crystal, symmetry, case, method, remark, result, measured
Ni2SSe, P-6m2, at 4.5 GPa, SCAN, -, density of states within about 0.2 eV of the Fermi energy 0.577 states/eV per atom; ⟨vF⟩ 3.907 10⁵ m/s, -
rock-salt RbBr, Fm-3m, -, PBE, -, average ε∞ 2.459; directionally averaged long-wavelength refractive index 1.568; ne − no 0.000, "electronic permittivity 2.34 (298 K), refractive index 1.5528 (fcc, at 589 nm)"
CrAl5, P6322, -0.75% biaxial strain in the (0001) plane, PBE, -, strain perpendicular to the (0001) plane 0.317 %, -
rock-salt HfC, Fm-3m, -, MS2, -, atomic volume 12 A^3/atom, -
Na, Im-3m, -, PBEsol, -, ρ 1.052 g/cm³, "density 0.97 g/cm³ (β, bcc, 293 K)"
WReS2Se2, P3m1, -, vdW-DF-C09, -, atomic volume 19 A^3/atom, -
Cs6CoZnCl10, I-42m, at 3 GPa, PBEsol, doubtful, effective mass of electrons 9.31 m_0, -
ZrO2, P42/nmc, -, PET-OMat-S (machine-learned potential), -, lowest ω_opt(Γ) (< 0 if imaginary) 92.20 cm⁻¹, -
SbInSeTe2, -, 2D sheet, r2SCAN, doubtful: it includes the strain energy of another functional's geometry, ΔHf -0.3 eV per atom, -
α-Zn3P2, P42/nmc, -1% biaxial strain in the (100) plane, PET-OMAD-S+D3(BJ) (machine-learned potential), -, energy relative to the unstrained structure 1.647 meV per atom; average in-plane stress (tensile positive) -1.548 GPa, -
SrV2O6, Fm-3m, -, PET-MAD-S 1.6+D3(BJ) (machine-learned potential), -, lowest ω_opt(Γ) (< 0 if imaginary) -438.1 cm⁻¹, -
LaNiZnSi, Cmmm, -, r2SCAN, -, ΔHf -0.6 eV per atom, -
trigonal Te, P3121, "+1% biaxial strain in the (0001) plane, other dimensions held", PBE, -, lowest ω_opt(Γ) (< 0 if imaginary) 80.92 cm⁻¹, -
Si5C3Ge2, I-4m2, at 3 GPa, PBE, -, atomic volume 14 A^3/atom, -
RhCuAl2, P4/mmm, -, PBE, -, ρ 6.755 g/cm³; mean distance to the closest neighbouring atom 2.600 angstrom; unit cell dimension a 3.000 angstrom; lattice constant c 6.019 angstrom; mean Rh-site bond distance (CN = 8) 2.602 angstrom, -
TaSi2, P6222, at the lattice parameters of TaGe2, PBEsol, without LO-TO splitting, highest phonon wavenumber at q = 0 (without LO–TO splitting) 353 cm⁻¹, -
Sr2ZrSnO6, Pmna, -, HSE06@PBE, -, calculated bandgap energy 4.1 eV, -
SnGe2WO8, Cmm2, -, PBEsol, -, atomic volume 11 A^3/atom, -
MnHg2Sn2, Fmmm, -, TPSS, -, density of states within about 0.2 eV of the Fermi energy 0.347 states/eV per atom; spin polarization P close to the Fermi level 39.33 %; maximum local spin moment 1.227 μB, -
Ga2NP, P3m1, +2% biaxial strain in the (0001) plane, PBE, -, strain perpendicular to the (0001) plane -0.850 %, -
HfNb4N5, Immm, external pressure of 10 GPa, PBEsol, -, density of states within about 0.2 eV of the Fermi energy 0.336 states/eV per atom, -
K2SiO3, Cmc21, -, PBEsol, -, static dielectric constant 6, -
GaAl5N6, R3, -, PBEsol, -, elastic tensor component C13 103.8 GPa; elastic tensor component C33 368.3 GPa; elastic tensor component C44 106.4 GPa; Voigt-Reuss-Hill Poisson ratio ν_VRH 0.255; empirical Vickers hardness estimate 17.72 GPa; polycrystalline longitudinal sound velocity 9.734 km s⁻¹, -
GaAlN2, P3m1, -2.4% biaxial strain in the (0001) plane, revPBE, -, calculated smallest direct gap 2.585 eV, -